K4BiPu3S8 (R-3m, No. 166) / r²SCAN+rVV10 / mean electron mass 14.00 electron masses
BaSr2AlO4F (I4/mcm, No. 140) / r2SCAN / mean electron mass 1.10 electron masses
V3SiS6 (P63/mcm, No. 193) / r2SCAN / mean electron mass 1.40 electron masses
AgCo(SO4)2 (P-1) / r²SCAN+U / mean electron mass 44.00 electron masses
Gd2Mo3O12 (Pba2) / r2SCAN / mean electron mass 3.20 electron masses
TaMnRuSn (F-43m) / r2SCAN / mean electron mass 0.35 electron masses
MgPa2O6 (Pnnm, No. 58) / r2SCAN / mean electron mass 26.00 electron masses
Cs2AgPdCl5 (P4/mmm, No. 123) / r²SCAN+rVV10 / mean electron mass 0.51 electron masses
MgV4O10 (Amm2, No. 38) / r²SCAN+U / mean electron mass 5.70 electron masses
Rb3CrCl6 (R-3c) / r²SCAN+U+rVV10 / mean electron mass 10.00 electron masses
Th2Te3O11 (P21/c) / r2SCAN / mean electron mass 1.90 electron masses
EuGd(PO4)2 (I-4m2, No. 119) / r2SCAN / mean electron mass 32.00 electron masses
Li2Cu2HfS4 (C2/m, No. 12) / r2SCAN / mean electron mass 0.49 electron masses
LiScVO4 (Imma, No. 74) / r²SCAN+U / mean electron mass 1.70 electron masses
Cs6H5I (C2/m, No. 12) / r²SCAN+rVV10 / mean electron mass 1.40 electron masses
Zn2NBr (Pnma, No. 62) / r2SCAN / mean electron mass 0.25 electron masses